Calculated properties

## reaction MoO2(acac)2* → MoO(acac)2* + O* on Mo(110) precovered with 9.1 NH per nm², 1.75 nm² cell, acac: acetylacetonate
rev-vdW-DF2 results
remark: this method missed its lab check on clean surfaces' barriers; the layer has a lower arrangement that the search missed; the barrier may be too high, as the path starts above the reactants' lowest state; the layer rearranges into a higher form than its reference, and a lower one may exist; any barrier to entering the layer is left out
transition-state energy referenced to the vapour-phase reactant: -2.47 eV

## dissociation of adsorbed N2H4 into adsorbed NH2NH and H on Rh(211) at an EtCp precoverage of 1.7 nm⁻², 1.78 nm² cell
RPBE//rev-vdW-DF2 results
remark: any barrier to entering the layer is left out
transition-state energy referenced to the vapour-phase reactant: 0.24 eV

## AlI3* → AlI2* + I* on Cl-precovered, Al-terminated Al3Ta(110) (8.6 Cl/nm²), 1.4 nm² cell
rev-vdW-DF2 results
remark: this method missed its lab check on clean surfaces' barriers; the layer has a lower arrangement that the search missed; the surface itself rearranges; counts from the reactant's rearranged layer; may include a further rebuilding of the surface
transition-state energy referenced to the vapour-phase reactant: 0.44 eV

## reaction Ni(tmeda)Cl2* → NiCl2* + tmeda* on Ni/Si-terminated NiSi(111) precovered with 2.6 H per nm², 1.54 nm² cell, tmeda: tetramethylethylenediamine
r2SCAN+rVV10//rev-vdW-DF2 results
remark: the same calculation in rev-vdW-DF2 missed its lab check on clean surfaces' barriers; the path may rise further; any barrier to entering the layer is left out; only an estimate, as no saddle converged; may be bound too weakly, as this method favours another spin
transition-state energy referenced to the vapour-phase reactant: -1.38 eV

## reaction Ru(tmm)(CO)3* → Ru(tmm)(CO)2* + CO* on Ru(10-15) precovered with 8.9 CO per nm², 1.69 nm² cell, tmm: trimethylenemethane
RPBE//rev-vdW-DF2 results
transition-state energy referenced to the vapour-phase reactant: 1.78 eV

## reaction Ir(cod)(Cp)* → Ir(cod)* + (Cp)* on Ir(111) precovered with 5.6 CO per nm², 1.61 nm² cell, cod: 1,5-cyclooctadiene
optB88-vdW//rev-vdW-DF2 results
remark: the same calculation in rev-vdW-DF2 missed its lab check on clean surfaces' barriers; the path may rise further; any barrier to entering the layer is left out; only an estimate, as no saddle converged
transition-state energy referenced to the vapour-phase reactant: -0.70 eV

## reaction AlCpI2* → AlCpI* + I* on Al-terminated Ni2Al3(10-11)
RPBE//rev-vdW-DF2 results
transition-state energy referenced to the vapour-phase reactant: -1.21 eV

## splitting of adsorbed AlH(CH3)2 into adsorbed Al(CH3)2 and one hydrogen adatom on the Al-terminated (001) face of theta-phase CuAl2 precovered with iodine at an areal density of 6.8 atoms/nm², 1.46 nm² cell
optB88-vdW//rev-vdW-DF2 results
remark: the same calculation in rev-vdW-DF2 missed its lab check on clean surfaces' barriers; the surface itself rearranges; the layer rearranges into a higher form than its reference, and a lower one may exist; any barrier to entering the layer is left out
transition-state energy referenced to the vapour-phase reactant: -0.44 eV

## Si2H6* → SiH3SiH2* + H* on Br-precovered, Si-terminated tetragonal WSi2(112) (6.4 Br/nm²), 1.24 nm² cell
rev-vdW-DF2 results
remark: this method missed its lab check on clean surfaces' barriers; the layer has a lower arrangement that the search missed; the saddle has no imaginary mode on a rigid slab; the surface itself rearranges; the saddle is mainly another motion than the bond's breaking
transition-state energy referenced to the vapour-phase reactant: 0.71 eV
transition-state energy relative to that on the clean surface, both referenced to the gas phase: 0.82 eV

## reaction SiH3CH3* → CH3* + SiH3* on Si-terminated MnP-type RhSi(011) (axes b < a < c) precovered with 10.1 F per nm², 1.58 nm² cell
optB88-vdW//rev-vdW-DF2 results
remark: the same calculation in rev-vdW-DF2 missed its lab check on clean surfaces' barriers; the layer has a lower arrangement that the search missed; the saddle has no imaginary mode on a rigid slab; the surface itself rearranges; counts from the reactant's rearranged layer; the top may be too high, as its layer is in a higher form than the reactant's; may include a further rebuilding of the surface
transition-state energy referenced to the vapour-phase reactant: 1.00 eV

## reaction SiCl3OC(CH3)(CHC(CH3)(O))* → SiCl2OC(CH3)(CHC(CH3)(O))* + Cl* on Sc/Si-terminated ScSi(010) (axes c < a < b)
r2SCAN+rVV10//rev-vdW-DF2 results
remark: the same calculation in rev-vdW-DF2 missed its lab check; it probably has a faster way to split
transition-state energy referenced to the vapour-phase reactant: -3.25 eV

## reaction SiH3N(CH3)2* → SiH2N(CH3)2* + H* on Si-terminated PtSi(011) (axes b < a < c) precovered with 3.8 N(CH3)2 per nm², 1.58 nm² cell
optB88-vdW//rev-vdW-DF2 results
remark: the same calculation in rev-vdW-DF2 missed its lab check on clean surfaces' barriers; any barrier to entering the layer is left out
transition-state energy referenced to the vapour-phase reactant: -0.12 eV

## the reaction SiH3N(CH3)2* → N(CH3)2* + SiH3* on Si-terminated tetragonal MoSi2(112) precovered with 16.9 Si per nm², 1.24 nm² cell
RPBE//rev-vdW-DF2 results
remark: the layer has a lower arrangement that the search missed; the surface itself rearranges; the layer rearranges into a lower form than its reference
transition-state energy referenced to the vapour-phase reactant: 0.27 eV
transition-state energy relative to that on the clean surface, both referenced to the gas phase: 0.08 eV

## reaction Sc(N(CH3)2)3* → Sc(N(CH3)2)2* + N(CH3)2* on Al/Sc-terminated Al3Sc(111) precovered with 3.4 N(CH3)2 per nm², 2.03 nm² cell
optB88-vdW//rev-vdW-DF2 results
remark: the same calculation in rev-vdW-DF2 missed its lab check on clean surfaces' barriers; the layer rearranges into a higher form than its reference, and a lower one may exist
transition-state energy referenced to the vapour-phase reactant: -0.40 eV
transition-state energy relative to that on the clean surface, both referenced to the gas phase: 1.71 eV

## SiI3CH3* → SiI2CH3* + I* on the Si/Ti-terminated C54-TiSi2(131) surface (lattice parameters a < b < c)
rev-vdW-DF2 results
remark: this method missed its lab check; it probably has a faster way to split; further bonds break past the saddle
transition-state energy referenced to the vapour-phase reactant: -2.74 eV

## dissociation of adsorbed Nb(CH3)3Cl2 into adsorbed Nb(CH2)(CH3)2Cl2 and adsorbed H on the Si-terminated (10-12) surface of NbSi2 precovered with 9.8 H per nm², 1.53 nm² cell
optB88-vdW//rev-vdW-DF2 results
remark: the same calculation in rev-vdW-DF2 missed its lab check on clean surfaces' barriers; the surface itself rearranges; the layer rearranges into a higher form than its reference, and a lower one may exist
transition-state energy referenced to the vapour-phase reactant: -0.38 eV
transition-state energy relative to that on the clean surface, both referenced to the gas phase: 0.68 eV

## the reaction SiH4* → SiH3* + H* on Si-terminated TaSi2(10-12) precovered with 7.9 CH3O per nm², 1.53 nm² cell
optB88-vdW//rev-vdW-DF2 results
remark: the same calculation in rev-vdW-DF2 missed its lab check on clean surfaces' barriers; the layer has a lower arrangement that the search missed; the surface itself rearranges; counts from the reactant's rearranged layer; the top may be too high, as its layer is in a higher form than the reactant's; the search may have missed a lower arrangement of the layer; may include a further rebuilding of the surface; any barrier to entering the layer is left out
transition-state energy referenced to the vapour-phase reactant: 0.24 eV

## AlH(CH3)2* dissociation to AlH(CH3)* and CH3* on the Al-terminated Al3Ti(110) surface at a precoverage of 10.0 Cl nm⁻², 1.4 nm² cell
r2SCAN+rVV10//rev-vdW-DF2 results
remark: the same calculation in rev-vdW-DF2 missed its lab check on clean surfaces' barriers; the layer has a lower arrangement that the search missed; the surface itself rearranges; may include a further rebuilding of the surface; any barrier to entering the layer is left out; only an estimate, as no saddle converged; the top lies below the separated reactants or products
transition-state energy referenced to the vapour-phase reactant: -0.36 eV

## the reaction AlH2(hfac)* → AlH(hfac)* + H* on Cu(111), hfac: hexafluoroacetylacetonate
optB88-vdW//rev-vdW-DF2 results
remark: the same calculation in rev-vdW-DF2 missed its lab check; the saddle is mainly another motion than the bond's breaking
transition-state energy referenced to the vapour-phase reactant: -1.35 eV

## the reaction TiCpCl3* → TiCl3* + (Cp)* on Al-terminated γ-TiAl(110) precovered with 7.3 Cl per nm², 1.37 nm² cell
r2SCAN+rVV10//rev-vdW-DF2 results
remark: the same calculation in rev-vdW-DF2 missed its lab check on clean surfaces' barriers; the surface itself rearranges; the energy of spin polarization is rev-vdW-DF2's; the program warned about an electronic state; counts from the reactant's rearranged layer; the search may have missed a lower arrangement of the layer; may include a further rebuilding of the surface; the layer is metastable; a lower path may have been missed; only an estimate, as no saddle converged; the slab's lower magnetic state isn't used
transition-state energy referenced to the vapour-phase reactant: 1.45 eV

## the reaction Ni(CH2CHCH2)2* → Ni(CH2CHCH2)* + CH2CHCH2* on Ni-terminated δ-Ni2Si(100) (axes b < a < c) precovered with 2.9 N(CH3)2 per nm², 1.05 nm² cell
rev-vdW-DF2 results
remark: this method missed its lab check on clean surfaces' barriers; the layer rearranges into a higher form than its reference, and a lower one may exist; DFT didn't follow the whole path
transition-state energy referenced to the vapour-phase reactant: -1.16 eV

## reaction Co(iPr-dad)2* → Co(CH3CH(CH3)NCHCNCH(CH3)CH3)(iPr-dad)* + H* on Co/Si-terminated CoSi2(110), iPr-dad: 1,4-diisopropyl-1,4-diazabutadiene
RPBE//rev-vdW-DF2 results
transition-state energy referenced to the vapour-phase reactant: 1.61 eV

## SiBr3I(a) → SiBr3(a) + I(a) on the Si-terminated (110) face of Mo5Si3
RPBE//rev-vdW-DF2 results
remark: DFT didn't follow the whole path
transition-state energy referenced to the vapour-phase reactant: 0.53 eV

## reaction RuCp2* → Ru(Cp)* + (Cp)* on Al-terminated RuAl(100) precovered with 16.1 H per nm², 1.61 nm² cell
RPBE//rev-vdW-DF2 results
remark: any barrier to entering the layer is left out; the saddle is mainly another motion than the bond's breaking
transition-state energy referenced to the vapour-phase reactant: 1.08 eV

## Rh(CH2CHCH2)(CO)2(ad) → Rh(CH2CHCH)(CO)2(ad) + H(ad) on Al/Rh-terminated RhAl(110) precovered with 15.8 × 10¹⁴ Rh atoms/cm², 1.01 nm² cell
optB88-vdW//rev-vdW-DF2 results
remark: the same calculation in rev-vdW-DF2 missed its lab check on clean surfaces' barriers
transition-state energy referenced to the vapour-phase reactant: -3.32 eV
transition-state energy relative to that on the clean surface, both referenced to the gas phase: -1.62 eV

## reaction AlCpI2* → AlCpI* + I* on Al/Co-terminated CoAl(110)
RPBE//rev-vdW-DF2 results
remark: close to its periodic image, so may depend on the cell's size
transition-state energy referenced to the vapour-phase reactant: -1.68 eV

## SiHCl3* → SiCl3* + H* on F-precovered, Si-terminated Mo3Si(110) (14.8 F/nm²), 1.35 nm² cell
RPBE//rev-vdW-DF2 results
remark: the layer has a lower arrangement that the search missed; the surface itself rearranges; counts from the reactant's rearranged layer; the top may be too high, as its layer is in a higher form than the reactant's; may include a further rebuilding of the surface; the barrier may be too low, as DFT didn't follow the whole path
transition-state energy referenced to the vapour-phase reactant: 2.81 eV